Compound	Symmetry	Method	Volume per atom [Å³ per atom]
HgZnSSe	R3m	r²SCAN	24.2
Ba4Ga	I4/m	HSE	51.9
ordered Mg0.25Cd0.75Te	P-43m	GGA-PBEsol	34.1
MoPd2Cu	I4/mmm	r²SCAN	14.1